r2SCAN meta-GGA predicts that CrB-type molybdenum monoboride (+1.2% biaxial strain in the (100) plane) has a lowest zone-center optical phonon frequency (negative if imaginary) of 199.3 cm-1.

DFT (PBEsol) gives KGaSe2 [C2/c] (+0.8% biaxial strain in the (001) plane) an atomic volume of 29.6 Å^3/atom.

DFT (PBEsol) predicts that GaAl3AsBi3 [P3m1] has a computed bandgap energy of 0.00 eV.

LAK predicts that hexagonal Pd₂Ge [P6̄2m] (-3% biaxial strain in the (0001) plane) has a density of electronic states g(E) within roughly 0.2 eV on either side of the Fermi level of 0.244 states/eV per atom, an E_strain of 11.37 meV/atom and an avg. in-plane stress (+ = tension) of -3.538 GPa.

SevenNet-0 (machine-learned potential) gives tetragonal CaCuTeF [P4/nmm] an atomic volume of 19.3 Å^3/atom.

WC predicts that SrMg5 [P6/mmm] (on the lattice of SrIn5) has a density of electronic states g(E) within roughly 0.2 eV on either side of the Fermi level of 0.502 states/eV per atom.

DFT (PBEsol) predicts that trigonal cesium thallium zirconium fluoride (CsTlZrF₆) [P312] (remark: doubtful) has a harmonic mean of the directional hole effective masses of 5.749 mₑ.

DFT-LDA predicts that monoclinic HgGa₂S₂Se₂ [C2] has a computed minimum direct band gap of 1.098 eV.